| Formula | Symmetry | System | Theory | Remark | Result |
|---|---|---|---|---|---|
| monoclinic ZrO2 | - | N_O–N_O complex, charge -1, spin 1/2, on the O site with 4 Zr at a mean 2.21 Å and the O site with 4 Zr at a mean 2.21 Å, about Ci symmetry, nucleus: O with 4 Zr at 2.15 to 2.26 Å, 2.73 Å from the atom with the most spin, mean of 2 alike | PBEsol on HSE06 geometries | this charge is never the stable one | isotropic ¹⁷O hyperfine coupling a -0.75 MHz; axial ¹⁷O hyperfine coupling b (A∥ = a + 2b) -1.52 MHz; quadrupole coupling eQVzz/h of ¹⁷O -0.70 MHz; net spin on the atom (in its Voronoi cell) 0.008 electrons |
| sapphire (Al2O3) | - | Ca_Al–Cu_i complex, charge +2, spin 1, about C1 symmetry, nucleus: O with 4 Al at 1.90 to 2.13 Å and 1 Cu at 1.92 Å, 1.92 Å from the atom with the most spin | r2SCAN on HSE06 geometries | in a test radical the isotropic part was over 25% off the all-electron value | isotropic ¹⁷O hyperfine coupling a -22.8 MHz; axial ¹⁷O hyperfine coupling b (A∥ = a + 2b) -15.2 MHz |
| monoclinic HfO2 | #14 | Al_Hf–Ta_Hf complex, charge +1, spin 1/2, about C1 symmetry, nucleus: O with 3 Hf at 2.03 to 2.16 Å, 2.94 Å from the atom with the most spin | PBEsol on HSE06 geometries | a lower, rearranged state exists | isotropic ¹⁷O hyperfine coupling a -2.24 MHz; axial ¹⁷O hyperfine coupling b (A∥ = a + 2b) -6.18 MHz; quadrupole coupling eQVzz/h of ¹⁷O -0.90 MHz; net spin on the atom (in its Voronoi cell) 0.038 electrons |
| HfZrO4 | Pc | La on Zr's site next to W on Hf's site, polar orthorhombic phase, Hf and Zr in alternate (001) planes, charge -3, spin 1, about C1 symmetry, nucleus: O with 2 Zr at 2.00 to 2.10 Å and 1 W at 2.07 Å, 2.07 Å from the atom with the most spin | DD-PBE0 on HSE06 geometries | - | isotropic ¹⁷O hyperfine coupling a -3.73 MHz; axial ¹⁷O hyperfine coupling b (A∥ = a + 2b) 2.69 MHz; net spin on the atom (in its Voronoi cell) 0.074 electrons |